Simulation summary

crystal; space group; functional; formation energy [eV/atom]
MgZn4O5; P3m1; DFT (r2SCAN); -1.89
Na3LaN; P4/mmm; DFT (r2SCAN); -0.56